## IrCu2 intermetallic (P-3m1), neutral N_i defect, in-plane biaxial strain of -1.5%, (0001) orientation (pseudocubic {111}), 27-atom simulation cell, Cu-rich growth conditions
vdW-DF2 results
remark: doubtful: it includes the strain energy of another functional's geometry
formation energy E_f: 3.02 eV

## HgSeTeZn (R3m), neutral Te_Se defect, 28-atom supercell, elemental reference states
LAK results
remark: doubtful: it includes the strain energy of another functional's geometry
formation energy E_f: 0.63 eV

## TaNbP4 (Cm), neutral Nb-on-Ta antisite, 36-atom cell, from the pure elements
PBE results
formation energy E_f: -0.07 eV

## Cd6SSe5 (Cm), neutral V_Cd defect (site 5 of 6), 24-atom supercell, elemental reference states
PBE results
formation energy E_f: 3.39 eV